Computed values

| formula | system | theory | remark | initial-state O 1s binding energy relative to the average for oxygen in the defect-free film [eV] | initial-state ΔBE(O 1s) vs. the same atom without the defect [eV] |
|---|---|---|---|---|---|
| low-density a-InGaZnO4 model with ρ = 5.24 g·cm⁻³ | O atom (bonded to 1 In, 1 Ga and 2 Zn; 2.36 Å from the defect) at an O vacancy (charge 0; the missing O was bonded to 2 Ga and 1 Zn; nearest metals Ga at 1.5 Å, Ga at 1.6 Å, Zn at 1.9 Å, Zn at 3.1 Å and Ga at 3.7 Å) | r2SCAN meta-GGA | not checked against measurements; a learned potential made the glass; with the core hole its sign may differ | 0.64 | 0.13 |